Calculated properties

NiAg5In4 (C2/m) was studied in rMS-RPBEl, where its density of electronic states g(E) within roughly 0.2 eV on either side of the Fermi level equals 0.424 states/eV per atom.
Within GGA-PBEsol, Al3NbMo4 (P4/mmm) (-1.5% biaxial strain in the (100) plane, other dimensions held) is found to have a density of electronic states g(E) within roughly 0.2 eV on either side of the Fermi level of 0.618 states/eV per atom, an E_strain of 11.00 meV/atom and a mean in-plane normal stress in the tension-positive convention of -7.512 GPa.